Formula; Space group; Case; measured; Theory; Remark; Result
Ta(0001) surface; No. 194; film thickness 5.0 Å; Ta (Im-3m): mean surface energy 2.5 J/m² (solid at melting point); HSE06; doubtful: it includes the strain energy of another functional's geometry; surface energy per unit area 3.71 J/m²
Hf8Al; No. 139; -; -; MS-PBEl; -; electronic density of states near the Fermi level (within about 0.2 eV) 0.952 states/eV per atom
Sr4Ag(001) surface; No. 87; film thickness 6.0 Å; -; HSE03; doubtful; electronic density of states near the Fermi level (within about 0.2 eV) 0.992 states/eV per atom
Pb4SSe3; P21/m; neutral S vacancy, 32-atom cell, from the pure elements; -; LDA; doubtful: it includes the strain energy of another functional's geometry; defect formation energy 2.40 eV
ordered PbS0.625Se0.125Te0.25; No. 10; neutral S vacancy (site 3 of 3), relative to the pure elements, supercell of 32 atoms; -; PET-OMAD-S (machine-learned potential); -; defect formation energy 2.19 eV
Sc2AgGa2; No. 127; neutral Sc vacancy, 30 atoms/cell; -; HSE06; -; electronic density of states near the Fermi level (within about 0.4 eV) 0.510 states/eV per atom
zircon-type ZrSiO4; -; Cr replacing Si, 1 of 8 replaced; -; r2SCAN+rVV10; -; substitution energy 3.63 eV
TaWSi(010) surface; No. 46; film thickness 9.0 Å; -; PBEsol; -; electronic density of states near the Fermi level (within about 0.2 eV) 0.882 states/eV per atom
HfSeHBr; No. 160; isolated sheet, 1L; -; r2SCAN+D3(BJ); -; computed band gap 2.52 eV
TiMo2S3Se3; No. 8; P replacing S (next to 1 Mo and 2 Ti), 1 of 9 replaced; -; r2SCAN+D3(BJ); -; substitution energy 1.93 eV
KAsS3; P21; neutral As vacancy, 30-atom cell; -; r2SCAN; -; "computed maximum bandgap in the neighbourhood of the Fermi energy 0.685 eV; computed E_LUMO − E_HOMO 0.422 eV"
Pb4CdS5(001) surface; No. 87; film thickness 11.7 Å; -; HSE06; -; CBM depth below vacuum 2.72 eV